DFT results

According to r²SCAN, Sr6Ge (P4/nmm) (remark: the magnetic order is undecided) has a net magnetic moment of 0.02 μB/atom.